LaNi2Ge2 (I4/mmm) by r²SCAN+SOC → density of states within about 0.2 eV of the Fermi energy 0.775 states/eV per atom
Ti4Zn (I4/mmm), +1.2% biaxial strain in the (100) plane by HSEsol → cell volume per atom 16 Å³ per atom